DFT results

At the r²SCAN level, a Zn atom (bonded to 4 O at 1.94 to 2.27 Å) in amorphous gallium zinc oxide with an atomic Ga:Zn ratio of 2:1 (defect-free, quenched sample 5) (remark: such values missed their lab check; a learned potential made the glass; the sign means little, as η is near 1) shows a ⁶⁷Zn quadrupole coupling constant (C_Q) of 21.8 MHz and a η_Q of 0.94.
According to r²SCAN, Rh incorporated on the Al sublattice (Rh(Al)) in luzonite Ga0.75Al0.25As (space group P-43m) (an ordered alloy) (remark: the spin is unsure; a lower state may be missing) has a no. of unpaired e⁻ (charge +1) of 1 and a m_loc(Rh), q = +1, PAW-sphere projection of 0.39 μ_B.
According to r²SCAN, Pt at an interstitial site (Pt(i)) in 4H-SiC (4H polytype, charge -2) has a mean Bader charge on the 2 C atoms in the higher-valued of 2 groups at 3.3 Å from the defect centre of -2.73 e, a q_Bader(Si) for one atom 3.4 Å from the defect center of 2.68 e, a q_Bader(Si) for one atom 3.5 Å from the defect center of 2.76 e and a q_Bader(C) for one atom 4.7 Å from the defect center of -2.71 e.
According to PBEsol on HSE06 geometries, interstitial H (charge -1; 7.8 Å into the Ge from the interface; nearest its centre are H at 0.0 Å, Ge at 1.7 Å and Ge at 2.5 Å) in a stack of GeO2/Ge(001) interface (remark: atoms' shifts narrowly missed their lab check; one small model of the interface) has an initial-state contribution to the defect-induced Ge 2p binding-energy shift ΔE_B, averaged over 2 atoms at a distance of 3.0 Å from the defect center of -0.18 eV, a defect-induced Ge 2p BE shift in the initial-state approximation (one atom, 4.4 Å from the defect center) of -0.63 eV, an initial-state contribution to the defect-induced Ge 2p binding-energy shift ΔE_B, averaged over 4 atoms at a distance of 4.6 Å from the defect center of -0.17 eV and a defect-induced Ge 2p BE shift in the initial-state approximation (one atom, 4.7 Å from the defect center) of -0.16 eV.
According to r²SCAN, an O atom (bonded to 4 In; 3.97 Å from the defect) at interstitial H (charge +1; as a hydroxyl; nearest metals In at 2.6 Å, In at 2.7 Å, In at 2.7 Å, In at 2.9 Å and In at 2.9 Å) in In2O3 in the amorphous state (remark: not checked against measurements; a learned potential made the glass; without the cell's charged background, about 0.2 eV higher per unit of positive charge; with the core hole its sign may differ) has an O 1s BE shift (initial state only) vs. mean O BE of the defect-free film of -0.13 eV and an O 1s binding energy shift in the initial-state approximation, relative to the same atom without the defect of 0.09 eV.
At the r²SCAN level, the Σ27 (115)[1-10] symmetric tilt GB in fcc Cu containing Cl (substituting for Cu, 3.01 solute atoms per nm²) (remark: may depend on the cell's size; the solute changed the boundary's structure) shows a minimum Cl-Cu distance of 2.40 Å, a minimum Cl-Cl distance of 2.53 Å, a Cl solute Bader net charge of -0.48 e and a dilation normal to the GB plane relative to the clean GB of 0.46 Å.
According to RPBE//rev-vdW-DF2, IrH(PF3)4 adsorbed on Ir(111) precovered with 3.7 N per nm² (1.61 nm² cell) (remark: the same calculation in rev-vdW-DF2 missed its lab check on clean surfaces; an adsorbed state may be short-lived) has a binding energy to the surface (negative if bound) of 0.54 eV and a shift in adsorption energy vs. the clean surface (positive if weaker) of 0.08 eV.
At the PBEsol ΔSCF on HSE06 geometries level, an In atom (bonded to 4 O at 2.07 to 2.31 Å and 1 S at 2.46 Å; bonded to the added S; 1.2 Å into the amorphous InGaZnO4 from the interface) at an O vacancy with added S (charge 0; 0.3 Å into the amorphous Al2O3 from the interface) in a stack of a-Al2O3-coated a-InGaZnO4 (remark: atoms' shifts narrowly missed their lab check; one small model of the interface; includes a wider rearrangement of the stack) shows a ΔE_B(In 3d) relative to the same atom in the defect-free system of -0.15 eV, an initial-state part of the defect-induced In 3d BE shift (same atom, with vs. without the defect) of 0.02 eV and a core-hole screening contribution to the In 3d shift with respect to the same atom in the absence of the defect of -0.17 eV.
At the r²SCAN level, an O atom (bonded to 3 Zn; to 4 Zn without the defect; 3.74 Å from the defect) at an O vacancy holding one H (charge +1; as H on metal; the missing O was bonded to 2 Ga and 2 Zn; nearest metals Ga at 1.8 Å, Ga at 2.1 Å, Zn at 2.4 Å, Zn at 2.4 Å and Zn at 3.5 Å) in amorphous gallium zinc oxide with an atomic Ga:Zn ratio of 1:1 (remark: not checked against measurements; a learned potential made the glass; without the cell's charged background, about 0.2 eV higher per unit of positive charge; with the core hole its sign may differ) shows an O 1s BE shift (initial state only) vs. mean O BE of the defect-free film of -0.70 eV and an O 1s binding energy shift in the initial-state approximation, relative to the same atom without the defect of -0.45 eV.
At the r²SCAN ΔSCF on HSE06 geometries level, a Ge atom (bonded to 2 Si at 2.40 to 2.41 Å and 1 Ge at 2.58 Å; 2.1 Å from the defect's centre; 2.2 Å into the Si0.5Ge0.5 from the interface) at a Ge vacancy (charge 0; 0.7 Å into the Si0.5Ge0.5 from the interface) in a stack of coherently strained Si0.5Ge0.5 on (001) silicon (remark: atoms' shifts narrowly missed their lab check; one small model of the interface; includes a wider rearrangement of the stack; atoms move off their sites) shows a Ge 2p CLS vs. the mean BE in the defect-free Si0.5Ge0.5 interior of -0.18 eV.
According to HSE, the H–Cu complex (H(i)–Cu(Ga)) in ZB GaAs (net spin 1 μB at charge 0 and 0 μB at charge -1) has a generalized coordinate change ΔQ, charge states 0/-1 of 1.88 amu^½ Å and a largest atomic displacement between the 0 and -1 charge states of 0.07 Å.
According to HSE06 ΔSCF on r²SCAN+rVV10 geometries, a C atom (bonded to 3 H and C; 1.1 Å above the adsorbate-free surface's top heavy atom; one of 2 alike) of intact adsorbed SiH2(NEt2)2 on dehydrated amorphous SiO2 with strained, exposed Si sites and 1.4 free OH/nm² (coverage 0.69 per nm²) (remark: its lab check passed, but had no case like this; one small patch, and a learned potential made the glass; the surface is metastable, as it has a lower form; at best metastable, as a reacted form is lower) has a binding energy E_b of the carbon 1s level with respect to the vacuum level of the surface without adsorbates (calibrated to one measured line) of 290.71 eV.
According to r²SCAN+rVV10, the ligand transfer F* + HCl → Cl* + HF, which hands Cl to a top Y atom (originally bonded to 8 F) on (010) YF3 surface (1.66 nm² cell) (remark: not checked against measurements) has a ΔE of the deepest bound state found vs. the separated reactants of -0.85 eV and a ΔE from the most strongly bound state found to the isolated products of 0.96 eV.
At the B3LYP-D4/C-PCM with no outer waters level, [Co(CH2N5)(OH)(H2O)4]+ in aqueous media (octahedral, singlet, ligand bound by 1 ring N; ligand, in any protonation state: 5-aminotetrazolate) (remark: a structure keeps a stray imaginary mode) shows a harmonic frequency of the highest-energy normal mode of 3795 cm-1.
According to HSE, Tc on Si's site in beta-Si3N4 (space group P63/m) (net spin 1 μB at charge +2 and 2 μB at charge +1) (remark: such energies were too low in their lab check) has a vertical emission energy for radiative capture of an electron by the defect in charge state +2 of 4.81 eV and a vertical excitation energy from the VBM to the defect level, initial charge state +2 of 0.96 eV.
At the r²SCAN+rVV10 level, t-phase ZrO2 (P42/nmc) doped with 3.12% Y (cation-site basis) and 1.56% H (anion-site basis) (stress-free, one quasi-random Zr31YO63H cell) (remark: this method missed its lab check) shows a direction-averaged clamped-strain static permittivity of 47.6, a lowest principal static dielectric constant at constant strain of 18.5, an intermediate principal clamped static permittivity ε^S of 62.0 and an ε_max^S (static, largest principal value) of 62.1.
According to HSE, V_O near the interfaces of an Al2O3/SiO2 bilayer on Si(001) (1.4 Å into the amorphous SiO2 from interface 4, the lower (001) face of Si against SiO2, at a site bonded to 2 Si) (remark: one site in one model; this method missed its lab check) has an effective U for charge state 0 of 2.07 eV.
According to r²SCAN, Ag diffusion via vacancies in NbC (space group Fm-3m) (on Nb's site, paired with a vacancy of Nb, rich limits set by the pure elements or spontaneous vacancies, ignoring other compounds) (remark: this method missed its lab check; an upper bound; diffusion in real samples may be far faster) has a Q with thermal equilibrium vacancies (Nb-rich limit) of 6.55 eV and a Q with thermal equilibrium vacancies (C-rich limit) of 6.49 eV.
At the r²SCAN+rVV10 level, the reaction Sr-O + NH3 → Sr-NH2 + H-O of one molecule with one Sr-O bond in SrTiO3 in the amorphous state (at one 2.41 Å bond picked for a low transition state, with the attacked Sr bonded to 7 O, and the leaving O to 2 Ti and 1 Sr at angles of 106° and 159° to the bond) (remark: barely checked against measurements; a learned potential made the glass; other bonds change too; probably about 0.2 eV too low, to judge by coupled cluster on molecules; the search is unsure in glasses with a metal; includes the molecule's move from another atom, where it may react more easily; the attacked bond doesn't fully break) shows a barrier to reaction from the molecule's energetically most favourable state beside the bond of 0.76 eV.
According to HSE06 on r²SCAN geometries, Al-site Cd in the core of the 30° Al-core Shockley partial in AlSb (space group F-43m) (Burgers vector 1/6⟨112⟩, line along ⟨110⟩, glide plane (111), core structure: glide set, with its core atoms paired along the line, one defect per 17.5 Å of line) (remark: not checked against measurements) has a stable q (core site, E_F − E_V = E_g/2) of -1 e and a most stable charge state in the bulk with the Fermi level at mid-gap of -1 e.
According to DFT-LDA, AbbA CbA stacking of SnSSe (S-Sn-Se, bottom to top) on GaSe (sites lettered from the bottom, anions in capitals, strained to a common lattice) (remark: not checked against measurements) has a VB edge position relative to E_vac on the upper side of -5.700 eV and a conduction band minimum relative to the top vacuum level of -5.283 eV.
According to r²SCAN-D4/SMD//B3LYP-D4 with no outer waters, the aqueous conversion of [LaCl2(OH)(H2O)4] (distorted pentagonal bipyramidal, singlet) to [LaCl2(OH)(H2O)6] (tricapped trigonal prismatic, singlet) (balanced by liquid water) (remark: not checked against measurements) has a standard ΔG at 25 °C of 5.1 kJ mol⁻¹.
According to DFT-LDA, a bilayer of SnSSe (S-Sn-Se from the bottom) in AbC AcB stacking (sites lettered from the bottom, anions in capitals) (remark: not checked against measurements) has a d_int (distance between the layers' facing atomic planes) of 2.807 Å, an electrostatic potential jump from the vacuum below to the vacuum above of 505.9 mV, a wavenumber of the rigid-layer shear mode of 19.6 cm-1 and a rigid-layer LBM frequency of 31.8 cm-1.
According to optB88-vdW//rev-vdW-DF2, SiCl on Si-terminated tetragonal WSi2(112) in the presence of preadsorbed oxygen (14.5 × 10¹⁴ atoms/cm²) (1.24 nm² cell) (remark: the same calculation in rev-vdW-DF2 missed its lab check on clean surfaces; the surface itself rearranges; the layer rearranges into a higher form than its reference, and a lower one may exist; the layer has a lower arrangement that the search missed; may include a further rebuilding of the surface) has a reaction energy to form it from the gases SiH4, HCl and H2 of -0.14 eV and a shift in adsorption energy vs. the clean surface (positive if weaker) of 0.93 eV.
At the HSE06 on r²SCAN geometries level, a Zn atom (bonded to 4 O; 2.78 Å from the defect) at an O vacancy with one H 3.8 Å away (charge -1; as H on metal; the missing O was bonded to 1 Ga and 2 Zn; the metals nearest to the vacant site are In at 1.6 Å, In at 1.8 Å, Zn at 1.9 Å, Zn at 3.5 Å and In at 3.6 Å) in amorphous mixed oxide of indium, gallium and zinc in the atomic proportions 5:1:3 (remark: such values missed their lab check; a learned potential made the glass; it may ionize in a larger cell; metals trap two of the electrons, and in HSE06 such forms are almost never as stable as charge +1) shows a ⁶⁷Zn quadrupole coupling constant (C_Q) of 26.0 MHz.
At the r²SCAN ΔSCF on r²SCAN+rVV10 geometries level, a surface Hf atom (bonded to 3 O and 4 F, and to O of the adsorbate; 2.1 Å below the adsorbate-free surface's top heavy atom) beside intact adsorbed H2O on surface-fluorinated (-111)-oriented monoclinic HfO2 (fluorine areal density 18.3 nm⁻²) (coverage 0.76 per nm²) (remark: its lab check passed, but had no case like this; the surface is metastable, as it has a lower form; its calibration, in a metal, may not carry over; a bond of the surface opens; less sure for a transition metal in a compound) shows a binding energy E_b of the hafnium 4f7/2 level with respect to the vacuum level of the surface without adsorbates (calibrated to one measured line) of 24.90 eV.
According to HSE, an O vacancy with added H near the interface of monoclinic HfO2(001) on amorphous SiO2 (0.6 Å into the amorphous SiO2 from interface 1) (remark: one site in one model; its rebonding leaves an atom further out short of a bond; not checked against measurements) has a binding energy (positive if bound) relative to interstitial H 3.2 Å into the amorphous SiO2 (Fermi level at the CBM of monoclinic HfO2) of 0.69 eV.
At the DD-RSH-CAM level, Mo incorporated on the Zn sublattice (Mo(Zn)) in ordered Mg0.25Zn0.75Se (space group P-43m) (an ordered alloy) shows a highest stable charge q of 2 e and a lower end of the stable charge-state range of -1 e.
At the r²SCAN with HSE06 band edges level, B at an interstitial site (B(i)) in YAl3N4 (space group Cm) (an ordered alloy, in the growth that favours it most, with chemical potentials relative to the elements of -0.43 eV for B) (remark: a lower state may be missing; the host itself is unstable; the chemical potentials are unsure; not checked against measurements) shows an E_f(q = +2, E_F = E_VBM) of -2.77 eV.
At the RPBE + harmonic transition-state theory on rescaled rev-vdW-DF2 geometries and vibrations level, inward diffusion of O at the Al-terminated RuAl(100) surface (the most weakly bound atom of an adsorbed layer of 5.6 O atoms/nm² (4 per cell), with the others left on the surface, from its most stable site on the surface to that up to 2.15 Å deep) (remark: not checked against measurements; rough, as the saddle is mainly a motion of other atoms; the saddle leads to a state with another adatom moved) shows a log10 of the rate coefficient in 1/s at 200 °C of -21.5, a log10 of the rate coefficient in 1/s at 300 °C of -15.6 and a log10 of the rate coefficient in 1/s at 400 °C of -11.4.
According to r²SCAN+rVV10, an O atom (bonded to H and C; donating an H bond to O) of intact adsorbed hexafluoroacetylacetone (enol) on clean In0.5Ga0.5As(110) slab (coverage 0.69 per nm²) (remark: the alloy is an ordered stand-in) has a length of the O–H bond of 1.00 Å, a length of the O–C bond of 1.39 Å, a d(H···O) of the donated H-bond of 1.63 Å and a vertical position with respect to the top non-H surface atom prior to adsorption of 1.0 Å.
According to PBE0-D3(BJ)//ωB97X-D3(BJ), the gas-phase reaction MoCl5 + Si(OH)(NH2)3 → Mo(OSi(NH2)3)Cl4 + HCl (second reactant: a molecular model of a silanol on nitride; surface modeled: silicon nitride) (remark: not checked against measurements; another of the model's groups binds in the highest saddle, which may lie too low) has an enthalpy barrier at 298 K with respect to the free reactants on the doublet potential energy surface of -35.9 kJ mol⁻¹.